## diamond-cubic Ge (space group Fd-3m), interstitial Pt, neutral
PBEsol results
remark: from a small supercell, whose images affect the defect strongly; the host's gap nearly or wholly closes in this functional; rough, as an atom is too loosely held to be harmonic; sensitive to a small gap between the defect's levels
Pt–Ge stretching force constant for the 6 nearest Ge neighbors: 4.7 eV/Å²

## SiH3(NMe2) adsorbed on hydroxylated monoclinic ZrO2(-111), with 2.3 terminal OH, 2.3 bridging OH and 2.3 H2O per nm², coverage 0.75 per nm², intact
rev-vdW-DF2//r²SCAN+rVV10 results
remark: not checked against measurements
adsorption energy (negative if bound): -0.69 eV

## gas-phase dissociation GaMe3(py) → GaMe2(py) + CH3, py: pyridine
PBE0-D3(BJ)//ωB97X-D3(BJ) results
remark: not checked against measurements
ΔE_diss(0 K): 2.88 eV

## MgO, S on the O site, charge +3, spin 1/2, about C1 symmetry, nucleus: S with 1 O at 1.69 Å and 6 Mg at 2.20 to 2.74 Å, part of the defect and with the most spin
HSE06 results
remark: this charge is never the stable one; the isotropic part lacks core polarization
smallest-magnitude principal value of the ³³S hyperfine tensor: -17.7 MHz
intermediate-magnitude principal value of the ³³S hyperfine tensor: -18.6 MHz
³³S principal hyperfine coupling constant of largest magnitude: 127 MHz

## dissociative ionization of gaseous Mn(NH2)(CO)3 by electron impact to give Mn(CO)3 + NH2⁺ + 2 e⁻
CCSD(T)//ωB97X-D3(BJ) results
remark: not checked against measurements; some of this molecule's thresholds have a large triples correction; spin-contaminated
thermochemical threshold E_th(0 K): 14.95 eV

## N_O point defect close to the interface of amorphous HfO2 on amorphous InGa3Zn2O8, site with 2 Ga and 1 In neighbors in amorphous InGa3Zn2O8, 2.3 Å away from interface 1
HSE06 results
remark: one site in one model; includes a wider rearrangement of the stack; not converged with the cell's size; its depth differs with its charge; this method missed its lab check
U_eff (q = +4): 1.37 eV
U_eff (q = +3): 0.11 eV

## amorphous indium-zinc oxide (1:3 In:Zn), O atom (bonded to 1 In and 3 Zn; 3.87 Å from the defect) at interstitial H (charge +1; as a hydroxyl; nearest metals Zn at 2.4 Å, Zn at 2.5 Å, Zn at 2.7 Å, In at 2.8 Å and Zn at 3.0 Å)
LAK on r²SCAN geometries results
remark: such values missed their lab check; a learned potential made the glass
¹⁷O quadrupole coupling constant (C_Q): 0.69 MHz

## wurtzite GaN (space group P63mc), Ca on Ga's site next to Cd on Ga's site, charge +1, spin 3/2, about C1 symmetry, nucleus: N with 2 Ga at 1.91 Å, 1 Cd at 2.16 Å and 1 Ca at 2.25 Å, 3.83 Å from the atom with the most spin
r²SCAN on HSE06 geometries results
remark: a state with opposed spins is lower; the ground state is unsure; in a test radical the isotropic part was over 25% off the all-electron value
isotropic hyperfine parameter A_iso of ¹⁴N: 13.0 MHz
¹⁴N anisotropic hyperfine constant b (A∥ = a + 2b): 9.18 MHz

## Ni2Al3 (space group P-3m1, #164), V_Al–B complex, lowest-energy Al site, B coordinated by 6 Ni and 6 Al
r2SCAN results
lowest of the three local vibrational mode energies of B (host atoms fixed): 22 meV
energy quantum of the second-highest of the three localised boron vibrations with the host held fixed: 35 meV
highest B vibrational frequency ħω in the rigid-lattice approximation: 35 meV

## aqueous-phase scission of the aluminum–phosphorus bond in AlCl2(H2O)-PH2 (a molecular model for AlP) by HF, 3 extra explicit H2O, [etchant] = 1 M, incoming ligand coordinates to the metal first
ωB97M-V/SMD//B3LYP-D4 results
remark: this method missed its lab check; the change with temperature is unreliable; the metal has fewer neighbors than in many solids, so may react far more easily than its film; the metal may hold too few waters; ωB97M-V's barriers on metals are below measured ones
overall free-energy barrier ΔG‡ (80 °C, largest climb from the reactants or any earlier minimum): 58.3 kJ mol⁻¹
common logarithm of the transition-state theory (TST) rate per bond per second in 1 molar etchant at 80 °C: 4.2

## aqueous oxidation of the Si-P bond of Si(OH)3-PH2 (a cluster model of phosphorus-doped silicon) by HO2⁻, 1 M etchant, +3 explicit H2O, multi-step oxidation
ωB97M-V/C-PCM//B3LYP-D4 results
remark: this method missed its lab check
overall free-energy barrier ΔG‡ (25 °C, largest climb from the reactants or any earlier minimum): 56.2 kJ mol⁻¹
common logarithm of the transition-state theory (TST) rate per bond per second in 1 molar etchant at 25 °C: 3.0

## Si, interstitial Cr adjacent to a substitutional Ga atom, charge +1, spin 2, about Cs symmetry, nucleus: Si with 3 Si at 2.35 to 2.38 Å, 1 Ga at 2.53 Å and 1 Cr at 2.66 Å, 2.66 Å from the atom with the most spin, mean of 2 alike
HSE06 results
remark: the isotropic part lacks core polarization
²⁹Si HFC A_xx (principal value of smallest magnitude): 3.90 MHz
intermediate-magnitude principal value of the ²⁹Si hyperfine tensor: 7.88 MHz
largest-magnitude principal value of the ²⁹Si hyperfine tensor: 12.8 MHz